With B3LYP-D4/C-PCM with no outer waters, we obtain for Ru(NH₂OH)₃(H₂O)₃³⁺ (aq) (octahedral, doublet, ligand bound by 2 O on N and 1 amine N, protonated at O on N and amine N ×2; ligand, in any protonation state: hydroxylamine) a shortest bond length from Ru to the ligand's O on N of 1.957 Å, a longest bond length from Ru to the ligand's O on N of 1.967 Å, a bond length from Ru to the ligand's amine N of 2.069 Å, a shortest bond length from Ru to water of 2.098 Å and a longest bond length from Ru to water of 2.143 Å.